Calculated properties

Q: What does GFN1-xTB (tight binding) give for α-silicon nitride (+1.5% biaxial strain parallel to (0001), zero out-of-plane strain)?
A: The energy relative to the unstrained cell is 6.821 meV/atom and the mean in-plane stress, positive in tension is 6.214 GPa.